## CaIn2 (P6_3/mmc, no. 194)
r²SCAN + spin-orbit coupling results
remark: The undoped crystal's own electrons and holes change the coefficient by 10 μV/K or more up to 10²⁰ per cm³ at 300 K, up to 10²¹ at 600 K and up to 10²¹ at 900 K, and the second set's often at heavier doping and lower temperature too. Those values, of which some even have their sign reversed, hang on the overlap, and on giving electrons and holes the same relaxation time. r2SCAN can close a real gap. HSE06 gives these bands no gap
Seebeck tensor component Saa at 300 K without doping: -18 μV K⁻¹
Seebeck tensor component Saa at 600 K without doping: -36 μV K⁻¹
Seebeck tensor component Saa at 900 K without doping: -49 μV K⁻¹
undoped thermopower at 300 K with ∇T along c: 7 μV K⁻¹
undoped thermopower at 600 K with ∇T along c: 10 μV K⁻¹
undoped thermopower at 900 K with ∇T along c: 12 μV K⁻¹

## NaBaPdH3 (P6_3/mmc, no. 194)
r²SCAN + spin-orbit coupling results
Seebeck tensor component Saa at 900 K without doping: 310 μV K⁻¹
undoped thermopower at 900 K with ∇T along c: -873 μV K⁻¹

## NbIrS4 (Pmn21)
r²SCAN + spin-orbit coupling results
remark: The undoped crystal's own electrons and holes change the coefficient by 10 μV/K or more up to 10¹⁸ per cm³ at 300 K, up to 10²⁰ at 600 K and up to 10²⁰ at 900 K, and the second set's often at heavier doping and lower temperature too. Those values, of which some even have their sign reversed, hang on the gap, and on giving electrons and holes the same relaxation time. r2SCAN usually makes a gap too narrow. HSE06 gives these bands a gap of 0.85 eV
Seebeck tensor component Saa at 300 K without doping: -449 μV K⁻¹
Seebeck tensor component Saa at 600 K without doping: -292 μV K⁻¹
Seebeck tensor component Saa at 900 K without doping: -236 μV K⁻¹
Seebeck tensor component Sbb at 300 K without doping: 474 μV K⁻¹
Seebeck tensor component Sbb at 600 K without doping: 304 μV K⁻¹
Seebeck tensor component Sbb at 900 K without doping: 221 μV K⁻¹

## beta-PbO2
r²SCAN + spin-orbit coupling results
remark: The undoped crystal's own electrons and holes change the coefficient by 10 μV/K or more up to 10²⁰ per cm³ at 300 K, up to 10²¹ at 600 K and up to 10²¹ at 900 K, and the second set's often at heavier doping and lower temperature too. Those values, of which some even have their sign reversed, hang on the overlap, and on giving electrons and holes the same relaxation time. r2SCAN can close a real gap. HSE06 gives these bands a gap of 0.07 eV
Seebeck tensor component Saa at 300 K without doping: -26 μV K⁻¹
Seebeck tensor component Saa at 600 K without doping: -14 μV K⁻¹
Seebeck tensor component Saa at 900 K without doping: -10 μV K⁻¹
undoped thermopower at 300 K with ∇T along c: -23 μV K⁻¹
undoped thermopower at 600 K with ∇T along c: -35 μV K⁻¹
undoped thermopower at 900 K with ∇T along c: -36 μV K⁻¹